Computed values

tetragonal Ru4FeAl5 (P4/mmm) was studied in r2SCAN, where its magnetic moment per atom equals 0.25 μB per atom.
Pd2NiAu (R-3m) was studied in HSE12s, where its magnetic moment per atom equals 0.47 μB per atom.
A (001) surface slab of RbTiSe2 (~8 Å thick, indexed on the ordered crystal's axes, outermost Se replaced by S) was studied in HSE06, where its magnetic moment per atom equals 0.25 μB per atom.
a (0 0 1)-oriented tetragonal NiFe surface (I41/amd) (12.4 Å thick) was studied in PBEsol+SOC, where its magnetic moment per atom equals 1.73 μB per atom.
a (1 0 0)-oriented monoclinic Co3Ag2Al surface (C2/m) (16.2 Å thick) was studied in PBEsol (remark: doubtful: the cells may differ in a second way, such as a distortion that only some of them made, so their differences needn't come from the stated change), where its magnetic moment per atom equals 0.76 μB per atom.
a (0 1 0)-oriented orthorhombic Cr5MnRh6 surface (Cmmm) (5.6 Å thick) was studied in PBEsol (remark: not the ground state; doubtful), where its magnetic moment per atom equals 1.06 μB per atom.
orthorhombic Fe5Sb4 (Imm2) was studied in r2SCAN+rVV10, where its magnetic moment per atom equals 1.32 μB per atom.
a (0001)-oriented hexagonal MnPt3 surface (P63/mmc) (6.8 Å thick) was studied in HSE06, where its magnetic moment per atom equals 1.17 μB per atom.
Within SCAN+rVV10, trigonal Co2NiCu3 (P3m1) is found to have a magnetic moment per atom of 0.72 μB per atom.
Within r2SCAN, a (0 1 0)-oriented orthorhombic manganese tetraboride surface (Pnnm) (10.7 Å thick) (remark: doubtful) is found to have a magnetic moment per atom of 0.22 μB per atom.
Within PBEsol, cubic praseodymium aluminate (Pm-3m) is found to have a magnetic moment per atom of 0.40 μB per atom.
Within PBEsol, monoclinic RuCo4Rh4 (Cm) is found to have a magnetic moment per atom of 0.56 μB per atom.
a (0 1 0)-oriented monoclinic BaSrCrO4 surface (P21/m) (11.5 Å thick) was studied in r2SCAN+rVV10, where its magnetic moment per atom equals 0.29 μB per atom.
The (11-20) surface of Co2Pd2Ni3 (R3m) (3.9 Å film) was studied in r2SCAN, where its magnetic moment per atom equals 1.05 μB per atom.
a (0001)-oriented rhombohedral Fe3Ni surface (R-3m) (4.0 Å thick) was studied in LDA, where its magnetic moment per atom equals 2.28 μB per atom.
a (10-10)-oriented trigonal Fe2Co2PtNi surface (P-3m1) (10.5 Å thick) was studied in PBEsol, where its magnetic moment per atom equals 1.66 μB per atom.
Within PBEsol, tetragonal Y3Co2Zn (P4/mmm) is found to have a magnetic moment per atom of 0.10 μB per atom.
Within PBEsol, tetragonal RuIr4Co3 (P4/mmm) is found to have a magnetic moment per atom of 0.41 μB per atom.
SrFe2O6 (P-31m) was studied in TASK (remark: not the ground state), where its magnetic moment per atom equals 0.67 μB per atom.
A (010) film of PtNi2 (about 11 Å thick, with Fe for the outermost Ni) was studied in LDA, where its magnetic moment per atom equals 0.96 μB per atom.
As measured, Fe3Al (Fm-3m) has a saturation moment per atom of 1.3 μB. Within r2SCAN, hexagonal triiron aluminide (P63/mmc) is found to have a magnetic moment per atom of 1.83 μB per atom.
Within PBEsol, cubic Ni12Zn3Ge (Im-3m) is found to have a magnetic moment per atom of 0.26 μB per atom.
Within HISS, the (110) surface of Gd2AgZn (P4/mmm) (7.6 Å film) is found to have a magnetic moment per atom of 3.97 μB per atom.
Within r2SCAN+rVV10, trigonal RhMn3Se8 (P-3m1) is found to have a magnetic moment per atom of 0.70 μB per atom.
a (10-10)-oriented hexagonal MnFeSi surface (P-62m) (21.8 Å thick) was studied in PBEsol, where its magnetic moment per atom equals 1.39 μB per atom.
tetragonal Hf3RhCo2 (P4/mmm) was studied in r2SCAN, where its magnetic moment per atom equals 0.41 μB per atom.
tetragonal Fe3PtNi2 (P4/mmm) was studied in HSEsol, where its magnetic moment per atom equals 1.92 μB per atom.
triclinic ZnVO3 (P-1) was studied in PBEsol, where its magnetic moment per atom equals 0.20 μB per atom.
A freestanding sheet of monoclinic Sb2CrS6 (C2/m) (layer count 2) was studied in LDA, where its magnetic moment per atom equals 0.24 μB per atom.
Within PBEsol, monoclinic Cs2CuAgCrTe4 (Cm) is found to have a magnetic moment per atom of 0.31 μB per atom.
tetragonal Li3UO4 (I4/mmm) was studied in r2SCAN, where its magnetic moment per atom equals 0.12 μB per atom.
trigonal Fe2Co3Ge (P-3m1) was studied in MVS, where its magnetic moment per atom equals 1.81 μB per atom.